DFT results

According to derived from r2SCAN and from AFQMC on cohesion (with the RPA's size correction), tetragonal ordered BeGe₀.₅Si₀.₅P₂ (space group I-4, tetragonal) has a cohesive energy per unit volume (AFQMC) of 0.2434 eV/Å³.
At the derived from r2SCAN and from AFQMC on cohesion (with the RPA's size correction) level, tetragonal CaTiO₃ perovskite shows a cohesive energy per unit volume (AFQMC) of 0.5681 eV/Å³.
At the derived from r2SCAN and from AFQMC on cohesion (with the RPA's size correction) level, monoclinic Na₂Ti₂O₅ (space group C2/m, monoclinic) shows a cohesive energy per unit volume (AFQMC) of 0.4141 eV/Å³.
At the derived from r2SCAN and from AFQMC on cohesion (with the RPA's size correction) level, cubic NaSrP (space group F-43m, cubic) shows a cohesive energy per unit volume (AFQMC) of 0.1038 eV/Å³.
According to derived from r2SCAN and from AFQMC on cohesion (with the RPA's size correction), tetragonal CuAl₃P₂Se₂ (space group P-4m2, tetragonal) has a cohesive energy per unit volume (AFQMC) of 0.1954 eV/Å³.